Calculated properties

[DFT (PBEsol)] AsC2MgNb4 (space group P-6m2): DOS within ~0.2 eV of EF = 0.374 states/eV per atom
[r2SCAN meta-GGA] As4MgSn2Zn (space group Aem2): cell volume per atom = 26.5 Å3/atom